{"compound": "IrV", "system": "(110)-oriented film, about 8 Å thick, with Pt for the outermost Ir", "method": "LDA", "remark": "doubtful", "E_vac − E_F [eV]": 5.1}
{"compound": "rhombohedral copper chromium disulfide (CuCrS₂)", "space_group": "No. 160", "system": "(112̄0) surface plane, 3.5 Å film", "method": "PBEsol", "E_vac − E_F [eV]": 4.8}
{"compound": "manganese monoselenide (MnSe)", "system": "(001)-oriented film, about 10 Å thick, with Zn for the outermost Mn", "method": "LDA", "E_vac − E_F [eV]": 4.5}
{"compound": "orthorhombic CaBi₂ (001)", "space_group": "No. 63", "system": "11.3 Å film", "method": "LDA", "E_vac − E_F [eV]": 4.1}
{"compound": "hcp metallic rhodium (0001)", "system": "4.4 Å film", "method": "revPBE", "E_vac − E_F [eV]": 4.8, "lab value": "Rh (fcc, Fm-3m): work function = 4.8 eV (photoelectric)"}
{"compound": "hexagonal NaNbS₂ (101̄0)", "space_group": "No. 194", "system": "11.8 Å film", "method": "PBE", "E_vac − E_F [eV]": 4.1}
{"compound": "TiSnS₂Te₂", "system": "2D form", "method": "HSEsol", "remark": "doubtful: this k-mesh is coarse for a metal", "E_vac − E_F [eV]": 5.6}
{"compound": "trigonal CoNiCu (112̄0)", "space_group": "No. 156", "system": "4.9 Å film", "method": "RPBE", "E_vac − E_F [eV]": 4.0}
{"compound": "zinc blende niobium(III) nitride (110)", "system": "6.7 Å film", "method": "r²SCAN", "E_vac − E_F [eV]": 4.1, "lab value": "NbN (phase not stated): work function = 3.92 eV"}
{"compound": "Ag", "system": "(10-10) film, about 10 Å thick, with Pd for the outermost Ag", "method": "PW91", "E_vac − E_F [eV]": 4.8}
{"compound": "CaInAl2As", "space_group": "P3m1", "system": "(11-20) surface, 8.8 Å film", "method": "revPBE", "E_vac − E_F [eV]": 3.4}
{"compound": "orthorhombic NiAl₂ (001)", "space_group": "No. 71", "system": "16.0 Å film", "method": "LDA", "E_vac − E_F [eV]": 4.1}